DFT results

- Cu_4 cluster adsorbed on Co(0001), lowest flat-lying form: RPBE shortest Cu-Cu distance within the cluster 2.52 Å, shortest distance to a surface Co atom 2.46 Å, net Bader charge on the cluster -0.07 e, net Hirshfeld spin moment on the cluster 0.4 μB, adhesion energy against the free cluster frozen in this shape (positive if bound) 5.59 eV
- Cu_5 cluster adsorbed on Pt(111), lowest heaped or upright form: r²SCAN+rVV10 (remark: the program warned about an electronic state) shortest Cu-Cu distance within the cluster 2.33 Å, shortest distance to a surface Pt atom 2.50 Å, net Bader charge on the cluster 1.03 e, net Hirshfeld spin moment on the cluster 0.0 μB, adhesion energy against the free cluster frozen in this shape (positive if bound) 10.27 eV
- Cu_3 on clean MgO(100), lowest heaped or upright form: r²SCAN+rVV10 shortest Cu-Cu distance within the cluster 2.25 Å, shortest distance to a surface O atom 1.95 Å, net Bader charge on the cluster -0.25 e, net Hirshfeld spin moment on the cluster 0.7 μB, adhesion energy against the free cluster frozen in this shape (positive if bound) 2.61 eV
- Cu6/Cu(100), lowest heaped or upright form: r²SCAN+rVV10 shortest Cu-Cu distance within the cluster 2.38 Å, shortest distance to a surface Cu atom 2.38 Å, net Bader charge on the cluster -0.06 e, net Hirshfeld spin moment on the cluster 0.0 μB, adhesion energy against the free cluster frozen in this shape (positive if bound) 11.28 eV
- cluster of 6 Cu atoms on freestanding single-layer MoS₂ with one S vacancy per 16 top-layer S sites, lowest heaped or upright form: r²SCAN+rVV10 shortest Cu-Cu distance within the cluster 2.36 Å, shortest distance to a surface S atom 2.22 Å, net Bader charge on the cluster 0.85 e, net Hirshfeld spin moment on the cluster 0.6 μB, adhesion energy against the free cluster frozen in this shape (positive if bound) 6.11 eV
- Cu_3 cluster on monolayer WS₂, lowest heaped or upright form: r²SCAN+rVV10 (remark: the program warned about an electronic state) shortest Cu-Cu distance within the cluster 2.29 Å, shortest distance to a surface S atom 2.23 Å, net Bader charge on the cluster 0.55 e, net Hirshfeld spin moment on the cluster 0.3 μB, adhesion energy against the free cluster frozen in this shape (positive if bound) 2.36 eV
- cluster of 5 Cu atoms on a 4H-SiC(0001) surface whose top-layer Si atoms are each terminated by a single H, lowest flat-lying form: r²SCAN+rVV10 (remark: the flat form isn't level) shortest Cu-Cu distance within the cluster 2.32 Å, shortest distance to a surface H atom 1.58 Å, net Bader charge on the cluster 0.09 e, net Hirshfeld spin moment on the cluster 0.7 μB, adhesion energy against the free cluster frozen in this shape (positive if bound) 1.66 eV
- Cu_5 on clean TiN(100), lowest flat-lying form: r²SCAN+rVV10 (remark: the flat form isn't level) shortest Cu-Cu distance within the cluster 2.33 Å, shortest distance to a surface N atom 1.93 Å, net Bader charge on the cluster -0.41 e, net Hirshfeld spin moment on the cluster 0.0 μB, adhesion energy against the free cluster frozen in this shape (positive if bound) 5.45 eV
- a 6-atom Cu cluster on hydroxylated monoclinic HfO2(-111), with 2.3 terminal OH and 2.3 bridging OH per nm², lowest flat-lying form: r²SCAN+rVV10 shortest Cu-Cu distance within the cluster 2.30 Å, shortest distance to a surface O atom 1.96 Å, net Bader charge on the cluster 0.26 e, net Hirshfeld spin moment on the cluster 0.0 μB, adhesion energy against the free cluster frozen in this shape (positive if bound) 4.34 eV
- 4-atom Cu cluster on α-cristobalite SiO₂(101) with 4.9 Cl per 100 Å², lowest flat-lying form: r²SCAN+rVV10 (remark: the flat form isn't level) shortest Cu-Cu distance within the cluster 2.24 Å, shortest distance to a surface Cl atom 2.30 Å, net Bader charge on the cluster 0.03 e, net Hirshfeld spin moment on the cluster 0.0 μB, adhesion energy against the free cluster frozen in this shape (positive if bound) 1.41 eV
- a 4-atom Cu cluster on bare θ-TaN(0001), ending in Ta, lowest heaped or upright form: DFT-PBEsol shortest Cu-Cu distance within the cluster 2.38 Å, shortest distance to a surface Ta atom 2.53 Å, net Bader charge on the cluster -1.13 e, net Hirshfeld spin moment on the cluster 0.0 μB, adhesion energy against the free cluster frozen in this shape (positive if bound) 9.72 eV
- a 6-atom Cu cluster on Ir(111), lowest heaped or upright form: r²SCAN+rVV10 shortest Cu-Cu distance within the cluster 2.31 Å, shortest distance to a surface Ir atom 2.50 Å, net Bader charge on the cluster 0.88 e, net Hirshfeld spin moment on the cluster 0.0 μB, adhesion energy against the free cluster frozen in this shape (positive if bound) 11.77 eV
- 2-atom Cu cluster on β-Si3N4(0001) with 6.0 Si-H and 6.0 NH per nm², lowest heaped or upright form: r²SCAN+rVV10 shortest Cu-Cu distance within the cluster 2.23 Å, shortest distance to a surface H atom 1.90 Å, net Bader charge on the cluster 0.00 e, net Hirshfeld spin moment on the cluster 0.0 μB, adhesion energy against the free cluster frozen in this shape (positive if bound) 1.60 eV
- a 4-atom Cu cluster on Ru(0001), with a quarter layer of O in hcp hollows (2×2), lowest flat-lying form: r²SCAN+rVV10 (remark: the slab's magnetism may be an artefact) shortest Cu-Cu distance within the cluster 2.35 Å, shortest distance to a surface O atom 1.98 Å, net Bader charge on the cluster 0.89 e, net Hirshfeld spin moment on the cluster 0.0 μB, adhesion energy against the free cluster frozen in this shape (positive if bound) 7.66 eV
- Cu_6 on monolayer h-BN, lowest heaped or upright form: r²SCAN+rVV10 shortest Cu-Cu distance within the cluster 2.29 Å, shortest distance to a surface N atom 2.03 Å, net Bader charge on the cluster 0.04 e, net Hirshfeld spin moment on the cluster 0.0 μB, adhesion energy against the free cluster frozen in this shape (positive if bound) 1.44 eV
- Cu_2 on clean TaC(100), lowest flat-lying form: r²SCAN+rVV10 shortest Cu-Cu distance within the cluster 2.31 Å, shortest distance to a surface C atom 1.90 Å, net Bader charge on the cluster -0.10 e, net Hirshfeld spin moment on the cluster 0.0 μB, adhesion energy against the free cluster frozen in this shape (positive if bound) 4.05 eV
- Cu_6 cluster adsorbed on W(110), lowest flat-lying form: r²SCAN+rVV10 shortest Cu-Cu distance within the cluster 2.54 Å, shortest distance to a surface W atom 2.43 Å, net Bader charge on the cluster -1.26 e, net Hirshfeld spin moment on the cluster 0.0 μB, adhesion energy against the free cluster frozen in this shape (positive if bound) 15.29 eV
- Cu_3 on clean GaAs(110), lowest heaped or upright form: r²SCAN+rVV10 (remark: an atom lies within the surface) shortest Cu-Cu distance within the cluster 2.43 Å, shortest distance to a surface Ga atom 2.37 Å, net Bader charge on the cluster 0.43 e, net Hirshfeld spin moment on the cluster 0.1 μB, adhesion energy against the free cluster frozen in this shape (positive if bound) 6.09 eV
- 4-atom Cu cluster on bare Si0.5Ge0.5(100), with buckled dimers (p(2×2)), lowest heaped or upright form: r²SCAN+rVV10 (remark: an atom lies within the surface) shortest Cu-Cu distance within the cluster 2.38 Å, shortest distance to a surface Si atom 2.28 Å, net Bader charge on the cluster 0.05 e, net Hirshfeld spin moment on the cluster 0.0 μB, adhesion energy against the free cluster frozen in this shape (positive if bound) 8.45 eV
- Cu_5 cluster adsorbed on Ta(110), lowest heaped or upright form: r²SCAN+rVV10 shortest Cu-Cu distance within the cluster 2.35 Å, shortest distance to a surface Ta atom 2.55 Å, net Bader charge on the cluster -1.61 e, net Hirshfeld spin moment on the cluster 0.0 μB, adhesion energy against the free cluster frozen in this shape (positive if bound) 11.51 eV
- Cu_6 cluster adsorbed on Al(111), lowest flat-lying form: r²SCAN+rVV10 shortest Cu-Cu distance within the cluster 2.48 Å, shortest distance to a surface Al atom 2.38 Å, net Hirshfeld spin moment on the cluster 0.0 μB, adhesion energy against the free cluster frozen in this shape (positive if bound) 10.17 eV
- 5-atom Cu cluster on bare bixbyite In2O3(111), lowest flat-lying form: r²SCAN+rVV10 shortest Cu-Cu distance within the cluster 2.33 Å, shortest distance to a surface O atom 1.86 Å, net Bader charge on the cluster 0.75 e, net Hirshfeld spin moment on the cluster 0.0 μB, adhesion energy against the free cluster frozen in this shape (positive if bound) 6.00 eV
- Cu_6 supported on Si(100)(2×1)-H, two H per dimer (one on each dimer atom), lowest heaped or upright form: r²SCAN+rVV10 shortest Cu-Cu distance within the cluster 2.28 Å, shortest distance to a surface H atom 1.57 Å, net Bader charge on the cluster -0.23 e, net Hirshfeld spin moment on the cluster 0.0 μB, adhesion energy against the free cluster frozen in this shape (positive if bound) 4.97 eV
- Cu_6 cluster on monolayer WSe₂, lowest flat-lying form: r²SCAN+rVV10 shortest Cu-Cu distance within the cluster 2.36 Å, shortest distance to a surface Se atom 2.40 Å, net Bader charge on the cluster 0.37 e, net Hirshfeld spin moment on the cluster 0.0 μB, adhesion energy against the free cluster frozen in this shape (positive if bound) 2.81 eV